DFT results

crystal & symmetry & theory & E_f [eV per atom] \\
\hline
ZrTi2S6 & C2/m & r²SCAN+rVV10 & -1.59 \\
Hg3Sb2S6 & C2/m, No. 12 & r²SCAN+rVV10 & -0.21 \\
PbGe3Se4 & P-6m2, No. 187 & vdW-DF3-opt2 & -0.25 \\
LiSbTeO6 & R3, No. 146 & vdW-DF-cx & -1.36 \\
Li7SrIn & Amm2, No. 38 & r²SCAN & -0.08 \\
CaAc2HfS6 & P21/c, No. 14 & r²SCAN & -2.33 \\
lithium tetrafluoroaluminate & Cmc21, No. 36 & r²SCAN & -3.60 \\
Ca2LaP2 & P-3m1, No. 164 & r²SCAN+rVV10 & -1.32 \\
BaBeCl4 & I41/a, No. 88 & r²SCAN & -2.28 \\
RbLiTiO3 & Cmcm, No. 63 & r²SCAN & -2.72 \\
Sc4Se5 & I4/m, No. 87 & r²SCAN & -1.94 \\
DyAu2Al2 & P4/nmm, No. 129 & r²SCAN & -0.78 \\